Computed values

When an O atom (neighbours Ga at 1.89 Å (which has 4 O), In at 2.03 Å (4 O), Zn at 2.09 Å (4 O); 2.01 Å from the defect) at an O vacancy (charge 0; the missing O was bonded to 1 In, 2 Ga and 1 Zn; nearest metals Zn at 1.7 Å, Ga at 1.8 Å, Ga at 1.9 Å, In at 2.5 Å and Zn at 3.7 Å) in amorphous InGaZnO4 of low density (5.24 g/cm³) (1 eV broadening, energy scale calibrated to ZnO's measured peak) is calculated with r2SCAN with half a core hole (remark: such values missed their lab check; a learned potential made the glass), the oxygen K-edge XAS onset (0.25 Mb cross-section threshold) is 530.72 eV, the normalized first moment of the O K-edge XAS spectrum over 528–548 eV is 538.57 eV, the O K-edge XAS peak position (1st of 4 peaks) is 532.2 eV, the O K-edge absorption peak energy (2nd of 4 peaks) is 536.2 eV, the O K-edge photoabsorption peak location (no. 3 of 4) is 539.9 eV and the photon energy of the 4th of 4 absorption maxima at the oxygen K edge is 546.5 eV.

We ran transition-state theory on optB88-vdW//r2SCAN+rVV10 on the reaction [C6H6N]* + Ru(tmm)(CO)3 → [C6H6N]Ru(tmm)(CO)2* + CO (Ru(tmm)(CO)3 = tricarbonyl(trimethylenemethane)ruthenium) at a full inhibitor layer of aniline (bound by aniline → C6H6N* + H*; 1.4 per nm²) on amorphous SiO2 after drying, with exposed, strained Si and a free OH coverage of 1.4 per nm² (lateral cell area 1.45 nm², under 10 Pa of gas) (remark: not checked against measurements; an unconfirmed saddle; one patch of a glass that a learned potential made; the slab has a lower form; with estimated vibrations) and found that its log10 of the surface reaction rate constant relative to the adsorbed state, k in s⁻¹, T = 250 °C is -4.4.